Relaxed structures from a DFT study of the In vacancy at the In core of the perfect 60° dislocation in InP (F-43m)

They can include metastable forms and reference structures, such as a clean host or a free molecule. Learned potentials proposed many of the starting structures, and made any amorphous part.

The defect in the dipole's cell (In287P288, charge -2), relaxed in r2SCAN:
575
Lattice="19.6787 -20.5315 -0.9592 23.5939 20.5315 0.4259 0 0 16.707" pbc="T T T"
P 25.942 -0.384 -0.248
In 28.304 0.597 -0.226
In 19.063 -2.969 -0.063
P 16.72 -3.878 0.037
P 23.98 -3.802 -0.049
In 26.399 -2.93 -0.031
P 21.733 -7.235 0.123
P 29.095 -7.173 0.145
In 24.141 -6.371 0.096
P 31.579 -3.556 0.107
P 21.488 -17.529 0.198
In 23.95 -16.654 0.194
P 24.127 -14.086 0.217
In 26.576 -13.251 0.228
P 26.642 -10.662 0.192
In 21.78 -9.801 0.196
In 29.078 -9.788 0.224
In 16.909 -6.418 0.201
In 31.521 -6.207 0.204
P 11.421 -0.628 0.234
In 16.733 -16.684 0.263
P 16.927 -14.128 0.321
In 19.325 -13.24 0.251
P 19.379 -10.679 0.252
In 14.608 -9.856 0.384
P 14.553 -7.323 0.397
In 12.065 -3.081 0.446
In 34.183 -2.89 0.384
P 12.232 -10.728 0.515
In 9.828 -6.615 0.63
P 42.129 -0.465 0.557
P 34.877 -0.393 0.615
In 37.375 0.441 0.596
In 32.965 4.021 0.723
P 7.413 -7.329 0.757
P 9.806 -4.127 0.792
P 37.915 2.962 0.764
In 5.356 -2.93 0.919
P 33.419 6.529 0.949
In 35.819 7.279 0.855
P 6.028 -0.441 1.128
In 1.302 0.467 1.088
In 31.019 10.686 1.097
In 8.563 0.387 1.157
P 9.206 2.902 1.19
In 28.716 7.302 1.177
P 28.637 9.839 1.219
In 11.796 3.61 1.284
P 11.773 6.258 1.262
P 26.34 6.424 1.334
In 14.191 7.212 1.333
P 14.21 9.828 1.266
In 16.648 10.674 1.33
In 23.891 10.694 1.317
P 16.729 13.255 1.319
P 23.954 13.252 1.34
In 26.35 14.149 1.294
In 26.535 3.88 1.429
P 19.126 6.391 1.4
In 21.532 7.253 1.393
P 21.492 9.815 1.35
In 19.175 14.095 1.358
P 19.406 16.655 1.411
P 26.545 16.7 1.382
In 21.858 17.545 1.421
P 14.932 -0.552 1.475
P 16.877 2.958 1.461
P 24.174 2.975 1.515
In 19.288 3.826 1.501
In 17.276 0.406 1.645
P 22.181 -0.454 1.735
In 24.546 0.437 1.734
P 20.294 -3.844 2.043
In 22.68 -2.982 2.01
P 29.676 -0.194 1.971
P 27.762 -3.696 2.089
In 15.504 -3.006 2.106
P 25.41 -7.202 2.194
In 20.491 -6.397 2.203
In 27.838 -6.303 2.214
In 30.239 -2.781 2.182
P 17.89 -17.571 2.327
In 20.313 -16.658 2.289
P 20.51 -14.098 2.331
In 22.93 -13.221 2.303
P 22.999 -10.65 2.284
P 30.278 -10.717 2.323
In 18.176 -9.828 2.342
In 25.425 -9.786 2.271
P 18.112 -7.278 2.288
P 32.732 -7.154 2.314
In 15.761 -13.252 2.414
In 35.206 -6.38 2.442
P 15.793 -10.708 2.459
In 13.356 -6.49 2.498
P 13.225 -3.966 2.509
P 35.395 -3.808 2.471
In 37.904 -2.994 2.54
In 11.028 -9.936 2.619
P 38.541 -0.485 2.639
In 40.985 0.427 2.641
In 33.801 0.765 2.621
P 11.01 -7.422 2.697
P 31.211 1.16 2.804
P 34.217 3.262 2.845
In 36.69 3.917 2.786
In 6.288 -6.44 2.863
In 8.777 -3.173 2.909
P 36.962 6.438 2.938
P 6.375 -3.905 2.988
In 32.234 7.311 3.051
P 2.431 -0.425 3.176
In 4.902 0.466 3.214
P 5.46 2.998 3.24
P 29.914 6.284 3.17
P 32.202 9.837 3.157
P 9.525 -0.731 3.276
In 30.015 3.675 3.348
In 7.979 3.798 3.274
P 8.099 6.386 3.28
In 10.568 7.193 3.337
In 27.463 10.708 3.308
In 13.008 10.754 3.34
In 13.565 0.261 3.439
P 13.147 2.843 3.396
P 15.459 6.369 3.438
In 25.133 7.275 3.415
P 17.866 9.811 3.426
P 25.078 9.828 3.396
In 20.287 10.668 3.439
P 20.366 13.233 3.446
P 27.488 13.251 3.366
In 22.782 14.114 3.436
P 27.635 2.912 3.527
In 15.567 3.782 3.517
P 22.751 6.395 3.484
In 17.883 7.234 3.479
P 23.01 16.671 3.504
In 25.429 17.59 3.482
P 20.549 2.971 3.607
In 22.936 3.84 3.586
P 18.561 -0.452 3.774
In 20.939 0.427 3.798
In 28.006 0.379 3.843
P 25.682 -0.523 3.864
P 23.931 -3.865 4.123
In 19.061 -2.971 4.112
In 26.347 -3.016 4.143
P 16.718 -3.877 4.212
P 21.708 -7.264 4.297
P 29.098 -7.168 4.32
In 24.116 -6.418 4.27
P 31.612 -3.551 4.309
P 21.483 -17.533 4.368
In 16.685 -16.689 4.388
In 23.946 -16.655 4.367
P 24.125 -14.086 4.39
In 19.313 -13.251 4.421
In 26.575 -13.25 4.401
P 19.366 -10.693 4.425
P 26.642 -10.661 4.366
In 21.766 -9.823 4.369
In 29.078 -9.785 4.395
In 16.91 -6.416 4.375
In 31.529 -6.203 4.382
P 11.422 -0.636 4.41
P 16.915 -14.136 4.488
In 34.224 -2.831 4.539
In 14.618 -9.845 4.559
P 14.554 -7.315 4.574
In 12.064 -3.089 4.619
P 12.24 -10.7 4.697
P 42.106 -0.46 4.734
P 34.914 -0.334 4.66
In 37.382 0.44 4.699
In 9.824 -6.626 4.803
P 37.853 2.975 4.842
P 7.411 -7.349 4.926
P 9.805 -4.136 4.966
In 35.838 7.316 5.048
In 5.357 -2.93 5.096
In 33.402 4.112 5.135
P 33.422 6.614 5.166
P 6.033 -0.443 5.306
In 8.568 0.388 5.333
In 1.287 0.464 5.264
In 28.727 7.231 5.272
P 28.642 9.786 5.349
In 31.016 10.661 5.26
P 9.209 2.902 5.367
P 11.776 6.258 5.439
P 14.212 9.828 5.443
In 31.343 0.852 5.52
In 11.801 3.61 5.462
P 26.338 6.404 5.491
In 14.195 7.212 5.511
P 21.494 9.811 5.526
In 16.649 10.678 5.509
In 23.893 10.689 5.488
P 23.956 13.247 5.516
P 16.728 13.262 5.497
In 19.174 14.099 5.536
In 26.351 14.148 5.463
P 16.877 2.957 5.638
P 31.052 3.361 5.574
In 26.48 3.863 5.6
P 19.128 6.388 5.577
In 21.534 7.248 5.568
P 19.398 16.661 5.59
P 26.547 16.698 5.557
In 21.852 17.548 5.597
P 14.933 -0.55 5.651
P 24.13 2.952 5.696
In 19.288 3.823 5.677
In 17.277 0.406 5.821
P 22.166 -0.466 5.929
In 24.534 0.417 5.946
P 29.249 -0.429 5.97
P 20.285 -3.852 6.22
In 22.67 -2.993 6.187
P 27.679 -3.81 6.264
In 15.507 -3.001 6.283
In 30.119 -2.861 6.314
In 20.291 -16.667 6.448
In 25.406 -9.822 6.45
P 25.372 -7.25 6.371
In 20.488 -6.403 6.38
In 27.796 -6.379 6.396
P 17.856 -17.564 6.466
P 20.498 -14.107 6.503
In 22.919 -13.238 6.478
P 22.981 -10.671 6.46
P 30.278 -10.715 6.497
In 18.179 -9.828 6.519
P 18.108 -7.279 6.464
P 32.735 -7.154 6.49
In 15.776 -13.247 6.592
P 15.797 -10.704 6.635
In 35.203 -6.358 6.613
P 35.385 -3.776 6.647
In 13.364 -6.477 6.677
P 13.226 -3.956 6.688
In 37.896 -2.977 6.716
In 11.048 -9.904 6.805
P 38.488 -0.457 6.801
In 40.951 0.434 6.817
In 33.795 0.625 6.795
P 11.018 -7.396 6.878
In 6.291 -6.447 7.032
In 36.881 3.893 7.008
In 8.781 -3.174 7.083
P 34.51 3.086 7.139
P 36.987 6.428 7.113
P 6.379 -3.909 7.162
P 2.43 -0.425 7.346
In 32.246 7.385 7.285
P 32.218 9.9 7.347
In 4.9 0.468 7.385
P 5.458 2.999 7.413
In 7.977 3.799 7.448
In 27.47 10.689 7.448
P 9.529 -0.73 7.452
P 8.098 6.386 7.454
P 29.838 6.629 7.469
In 10.567 7.194 7.511
In 13.009 10.755 7.515
P 27.493 13.238 7.525
In 13.571 0.265 7.619
P 13.154 2.847 7.576
In 29.844 4.135 7.605
P 15.463 6.37 7.617
In 25.142 7.27 7.587
P 17.871 9.81 7.602
P 25.082 9.821 7.566
In 20.292 10.665 7.617
P 20.368 13.232 7.621
In 22.785 14.113 7.611
P 27.611 3.025 7.739
In 15.578 3.783 7.7
P 22.756 6.392 7.659
In 17.889 7.232 7.658
P 23.01 16.67 7.677
In 25.429 17.588 7.655
P 20.537 2.966 7.791
In 22.92 3.838 7.772
P 18.551 -0.457 7.956
In 20.925 0.421 7.983
In 28.106 0.525 8.016
P 25.778 -0.456 8.066
P 23.937 -3.845 8.301
In 19.058 -2.975 8.29
In 26.349 -2.979 8.311
In 24.119 -6.405 8.446
P 16.716 -3.879 8.39
P 21.47 -17.53 8.534
In 23.938 -16.66 8.539
P 26.638 -10.673 8.545
In 21.772 -9.817 8.547
P 21.712 -7.256 8.475
P 29.09 -7.192 8.498
P 31.567 -3.564 8.455
In 16.769 -16.685 8.59
P 24.121 -14.092 8.566
In 26.572 -13.26 8.579
In 19.326 -13.244 8.6
P 19.372 -10.686 8.603
In 29.076 -9.802 8.575
In 16.909 -6.418 8.553
In 31.515 -6.212 8.552
P 11.424 -0.626 8.588
P 16.931 -14.129 8.669
In 14.62 -9.849 8.736
In 34.186 -2.863 8.733
P 14.554 -7.318 8.751
In 12.069 -3.078 8.8
P 12.243 -10.714 8.873
P 42.107 -0.456 8.893
P 34.872 -0.359 8.897
In 37.366 0.443 8.897
In 9.832 -6.608 8.985
P 7.416 -7.318 9.11
P 9.81 -4.12 9.147
P 37.968 2.953 9.08
In 33.449 4.049 9.247
In 35.849 7.298 9.219
In 5.356 -2.929 9.265
P 33.438 6.561 9.34
In 1.288 0.466 9.433
P 6.027 -0.44 9.479
In 8.563 0.389 9.507
P 9.206 2.903 9.542
In 31.022 10.697 9.453
P 31.09 3.23 9.578
In 11.798 3.612 9.636
P 11.775 6.26 9.614
In 28.638 7.416 9.56
P 14.212 9.83 9.618
P 28.612 9.929 9.573
In 26.356 14.138 9.629
P 26.312 6.433 9.696
In 14.194 7.213 9.685
P 21.502 9.81 9.704
In 16.649 10.682 9.679
In 23.903 10.686 9.666
P 23.959 13.245 9.691
P 16.728 13.268 9.663
In 19.175 14.105 9.707
P 26.549 16.693 9.728
P 14.941 -0.544 9.833
P 16.893 2.963 9.826
In 26.437 3.888 9.824
P 19.138 6.39 9.758
In 21.547 7.245 9.751
P 19.4 16.668 9.758
In 21.855 17.551 9.769
P 24.105 2.959 9.894
In 19.31 3.825 9.876
In 17.287 0.411 10.008
P 22.17 -0.462 10.107
P 29.31 -0.414 10.143
In 24.536 0.425 10.114
P 20.287 -3.848 10.399
P 27.681 -3.798 10.434
In 22.671 -2.989 10.365
P 25.374 -7.242 10.548
In 15.512 -2.997 10.462
In 30.127 -2.889 10.491
In 31.39 0.888 10.457
In 20.321 -16.663 10.639
P 22.985 -10.666 10.638
In 25.409 -9.816 10.626
P 18.112 -7.273 10.642
In 20.491 -6.398 10.558
In 27.799 -6.374 10.568
P 17.9 -17.567 10.676
P 20.508 -14.102 10.683
In 22.926 -13.233 10.657
P 30.277 -10.722 10.677
In 18.187 -9.821 10.697
P 32.73 -7.158 10.662
In 15.794 -13.236 10.771
P 15.806 -10.695 10.813
In 35.204 -6.379 10.789
P 35.393 -3.803 10.818
In 13.369 -6.474 10.855
P 13.231 -3.953 10.867
In 37.903 -2.985 10.893
In 11.053 -9.904 10.979
P 38.524 -0.47 10.969
In 40.977 0.434 10.986
P 11.023 -7.395 11.054
In 34.05 0.672 11.119
In 6.289 -6.423 11.213
In 36.939 3.919 11.193
P 6.377 -3.89 11.34
In 8.78 -3.164 11.263
P 34.557 3.156 11.32
P 37.005 6.448 11.294
P 2.42 -0.424 11.523
In 32.268 7.371 11.453
P 32.226 9.89 11.518
P 9.529 -0.722 11.629
In 4.894 0.466 11.563
P 5.45 2.998 11.589
In 7.971 3.796 11.625
P 8.096 6.382 11.633
P 29.861 6.607 11.614
P 13.149 2.85 11.75
In 29.919 4.105 11.655
In 10.566 7.189 11.689
In 27.446 10.75 11.684
In 13.006 10.751 11.691
P 27.484 13.284 11.725
In 13.568 0.268 11.792
P 15.462 6.374 11.792
In 17.887 7.24 11.831
In 25.134 7.281 11.797
P 17.87 9.817 11.775
P 25.077 9.833 11.76
In 20.292 10.672 11.788
P 20.368 13.24 11.795
In 22.787 14.118 11.785
In 25.432 17.586 11.829
P 27.666 3.023 11.903
In 15.571 3.787 11.872
P 22.757 6.394 11.854
P 23.009 16.677 11.852
P 20.58 2.979 11.995
In 22.977 3.842 12.009
P 18.579 -0.442 12.141
P 25.764 -0.468 12.24
In 20.961 0.434 12.178
In 28.079 0.505 12.201
P 23.941 -3.842 12.479
In 19.069 -2.964 12.471
In 26.356 -2.987 12.492
In 24.121 -6.401 12.624
P 16.726 -3.871 12.569
P 31.583 -3.563 12.634
P 21.48 -17.532 12.727
In 23.944 -16.658 12.723
P 24.124 -14.089 12.747
P 26.639 -10.668 12.723
In 21.774 -9.812 12.726
P 21.714 -7.251 12.653
P 29.092 -7.184 12.674
In 16.917 -6.411 12.732
In 31.522 -6.215 12.73
In 16.776 -16.681 12.782
P 16.94 -14.125 12.849
In 26.574 -13.256 12.757
In 19.333 -13.24 12.779
P 19.375 -10.682 12.782
In 29.077 -9.797 12.752
P 11.424 -0.623 12.764
In 14.625 -9.844 12.914
P 14.561 -7.312 12.93
In 34.214 -2.9 12.91
P 12.249 -10.709 13.048
In 12.069 -3.075 12.976
P 42.094 -0.451 13.087
P 35.049 -0.439 13.132
In 37.488 0.437 13.097
In 9.833 -6.607 13.159
P 7.415 -7.311 13.28
P 9.809 -4.119 13.321
P 37.973 2.963 13.282
In 33.447 4.042 13.435
In 35.84 7.302 13.396
In 5.356 -2.925 13.45
P 33.434 6.564 13.526
In 1.282 0.465 13.616
In 31.021 10.705 13.614
P 6.029 -0.438 13.657
In 8.565 0.39 13.686
P 9.204 2.904 13.719
P 31.073 3.256 13.713
In 28.687 7.362 13.738
P 28.63 9.89 13.749
In 11.796 3.611 13.813
P 11.774 6.259 13.792
P 14.211 9.83 13.795
P 16.727 13.264 13.845
In 26.349 14.158 13.83
P 19.128 6.395 13.932
P 26.345 6.427 13.881
In 14.192 7.214 13.862
In 21.533 7.257 13.929
P 21.493 9.819 13.881
In 16.649 10.68 13.857
In 23.892 10.698 13.85
P 23.955 13.255 13.871
In 19.173 14.104 13.885
P 19.399 16.668 13.941
P 26.545 16.707 13.913
In 21.854 17.554 13.949
P 14.934 -0.545 14.004
P 16.879 2.963 13.995
In 19.289 3.83 14.04
P 24.264 2.996 14.112
In 26.652 3.894 14.077
In 17.277 0.412 14.176
P 22.24 -0.428 14.303
P 29.32 -0.409 14.326
In 24.625 0.455 14.335
In 31.445 0.86 14.38
In 22.693 -2.964 14.547
P 20.307 -3.83 14.578
P 27.691 -3.792 14.613
In 15.511 -2.996 14.638
P 25.378 -7.234 14.725
In 20.501 -6.385 14.737
In 27.802 -6.366 14.744
In 30.136 -2.878 14.665
In 20.314 -16.662 14.826
In 22.926 -13.23 14.836
P 22.987 -10.662 14.816
In 25.41 -9.81 14.804
P 18.121 -7.266 14.821
P 32.732 -7.154 14.844
P 17.887 -17.566 14.875
P 20.507 -14.102 14.865
In 15.79 -13.236 14.946
P 30.277 -10.715 14.856
In 18.188 -9.816 14.876
P 15.806 -10.694 14.992
In 13.372 -6.469 15.031
In 35.206 -6.383 14.976
P 13.231 -3.949 15.043
P 35.394 -3.807 15.017
In 37.904 -2.988 15.078
In 11.063 -9.892 15.152
P 11.026 -7.385 15.229
P 38.52 -0.473 15.216
In 40.976 0.433 15.198
In 34.035 0.671 15.21
In 6.289 -6.437 15.393
In 8.778 -3.17 15.44
In 36.887 3.919 15.383
P 6.376 -3.901 15.519
P 34.506 3.148 15.53
P 37.002 6.446 15.466
In 32.256 7.438 15.625
P 2.429 -0.421 15.7
In 4.901 0.468 15.741
P 32.23 9.941 15.687
P 9.525 -0.728 15.807
P 5.458 3 15.77
In 7.977 3.799 15.804
P 8.098 6.386 15.811
P 29.906 6.539 15.779
P 13.146 2.846 15.927
In 10.567 7.194 15.867
P 25.078 9.834 15.932
In 27.462 10.716 15.858
In 13.007 10.754 15.869
P 27.488 13.258 15.903
In 13.566 0.264 15.969
In 15.566 3.784 16.048
P 15.457 6.372 15.969
P 22.754 6.401 16.019
In 17.881 7.237 16.008
In 25.137 7.283 15.962
P 17.866 9.813 15.953
In 20.286 10.671 15.968
P 20.366 13.236 15.972
In 22.782 14.118 15.966
P 23.009 16.675 16.029
In 25.429 17.593 16.013
P 20.556 2.977 16.143
In 22.944 3.847 16.131
In 30.406 4.053 16.112
P 27.994 3.118 16.181
P 18.558 -0.451 16.304
In 20.933 0.432 16.328
